First-principles data

Within r2SCAN+U, YCu3Ni4O12 in Im-3 is found to have a reflectance (450 nm) of 29 %, a reflectance (550 nm) of 28 %, a reflectance (633 nm) of 31 % and a reflectance (650 nm) of 31 %.